Computed values

Calculations on trigonal BaMg2Sb2(10-11)/titanium dioxide (100) (P4_2/mnm) with r2SCAN+rVV10 with HSE06 band edges yield a valence offset (film less substrate) of 3.25 eV and a conduction offset (film less substrate) of 1.04 eV. Calculations on cubic lead selenide (110) covered by orthorhombic strontium metatantalate (001) with r2SCAN+rVV10 yield a work of separation of 0.569 J/m², a shortest distance across of 2.61 Å and an interface dipole of -0.376 eV. With HSE06 + spin-orbit coupling, we obtain for an In0.4375Al0.375Ga0.1875As0.375Sb0.625/AlAs1−xSbx (x = 0.6875) heterostructure (substrate: InAs0.6875Sb0.3125(001)) an electron barrier from the first layer into the second of 0.345 eV, a hole barrier from the first layer into the second of 0.136 eV, a calculated first layer's gap of 0.680 eV and a calculated second layer's gap of 1.16 eV. With r2SCAN+rVV10, we obtain for cubic titanium cobalt antimonide (110) covered by monoclinic Gd3BiO3(100) a work of separation of 2.05 J/m², a shortest distance across of 1.94 Å and an interface dipole of -1.31 eV. With HSE06 with spin-orbit coupling where it matters, averaged at 300 K, over all directions, we obtain for Ca3AsN [Pnma] a mean hole mass in HSE06 of 0.47 mₑ. With r2SCAN+rVV10, we obtain for Fm-3m Ca(111) on I41/amd HfSiO4(100) a shortest distance across of 2.34 Å and an interface dipole of -0.405 eV. With r2SCAN+rVV10 with HSE06 band edges, we obtain for orthorhombic barium titanate (100) with a cubic niobium nitride (100) overlayer (remark: this method failed a lab check: a barrier's change between two metals on one substrate) an electron barrier of 0.167 eV and a hole barrier of 3.35 eV. Calculations on cubic calcium sulfide (100) covered by tetragonal NbPd3(001) with r2SCAN+rVV10 (remark: this method failed a lab check: work of separation) yield a work of separation of 2.13 J/m². With r2SCAN+rVV10, we obtain for orthorhombic lead zirconate (100) covered by cubic beryllium telluride (110), fit 3 a work of separation of 0.857 J/m², a shortest distance across of 1.56 Å and an interface dipole of 1.15 eV. With r²SCAN, we obtain for Al5Cu2Nd [Immm, orthorhombic] a bulk modulus of 99 GPa. With r2SCAN+rVV10 with HSE06 band edges, we obtain for cubic indium phosphide (110)/cubic potassium telluride (110) a valence offset (film less substrate) of 0.823 eV and a conduction offset (film less substrate) of -0.577 eV. With r2SCAN+rVV10, we obtain for a bilayer with tungsten diselenide on top of zirconium diselenide a binding energy of 15.6 meV/Å², a spacing of 3.51 Å and an interface dipole of -0.101 eV.